Mg/Ta co-doped orthorhombic Pbcn Hf<sub>0.5</sub>Zr<sub>0.5</sub>O<sub>2</sub> with 3.12% Mg and 6.25% Ta on the cation sites, no applied stress, one SQS realization with cell contents Zr<sub>15</sub>Hf<sub>14</sub>Ta<sub>2</sub>MgO<sub>64</sub>
functional: r²SCAN+rVV10
mean q<sub>B</sub>(Ta): 3.06 e
mean q<sub>B</sub>(Hf): 2.74 e
mean q<sub>B</sub>(Zr): 2.70 e
mean q<sub>B</sub>(Mg): 1.77 e
mean q<sub>B</sub>(O): -1.35 e